Simulation summary

Calculations on ZnZrO3 in R3c with PBEsol yield a shear modulus (Hill average) of 68.85 GPa, a Young's modulus (Hill average) of 182.4 GPa, an elastic constant C11 of 288.5 GPa, an elastic constant C12 of 150.7 GPa and an elastic constant C13 of 118.7 GPa. Calculations on Ti5WCo4 in P4/mmm with EAM (force field) yield a shear modulus (Hill average) of 47.00 GPa, a Young's modulus (Hill average) of 127.0 GPa, an elastic constant C11 of 166.8 GPa, an elastic constant C12 of 130.4 GPa, an elastic constant C13 of 131.8 GPa and an elastic constant C33 of 162.8 GPa. Calculations on ordered TiP0.25As0.25Sb0.5 in P2/m with PET-OMAD-S (machine-learned potential) yield a shear modulus (Hill average) of 49.94 GPa, a Young's modulus (Hill average) of 130.1 GPa, a Poisson's ratio (Hill average) of 0.302, a longitudinal speed of sound in a polycrystal of 5.357 km/s, a transverse speed of sound in a polycrystal of 2.852 km/s and an elastic Debye temperature of 360.1 K. With MACE-MPA-0 (machine-learned potential), we obtain for IrNi5CuPd in Immm a shear modulus (Hill average) of 93.66 GPa, a Young's modulus (Hill average) of 244.4 GPa, a Poisson's ratio (Hill average) of 0.305, a longitudinal speed of sound in a polycrystal of 5.458 km/s, a transverse speed of sound in a polycrystal of 2.893 km/s and an elastic Debye temperature of 418.6 K. With vdW-DF-C09, we obtain for RbLiHfF6 in P312 a shear modulus (Hill average) of 11.48 GPa, a Young's modulus (Hill average) of 30.38 GPa, an elastic constant C11 of 52.69 GPa, an elastic constant C12 of 24.93 GPa and an elastic constant C13 of 20.68 GPa. Calculations on Co6PtNi2 in P-3m1 with PET-OMat-S (machine-learned potential) yield a shear modulus (Hill average) of 101.1 GPa, a Young's modulus (Hill average) of 255.1 GPa, an elastic constant C11 of 351.0 GPa, an elastic constant C12 of 114.8 GPa, an elastic constant C13 of 80.39 GPa and an elastic constant C33 of 354.4 GPa. With SOGGA, we obtain for ZnSiO3 in Amm2 (on the lattice of ZnGeO3) a shear modulus (Hill average) of 38.61 GPa, a Young's modulus (Hill average) of 96.41 GPa, a Poisson's ratio (Hill average) of 0.249, a longitudinal speed of sound in a polycrystal of 5.910 km/s and a transverse speed of sound in a polycrystal of 3.419 km/s. With LDA, we obtain for half-Heusler TiNiPb in F-43m a shear modulus (Hill average) of 66.60 GPa, a Young's modulus (Hill average) of 173.6 GPa, an elastic constant C11 of 248.9 GPa, an elastic constant C12 of 96.17 GPa and an elastic constant C44 of 60.79 GPa.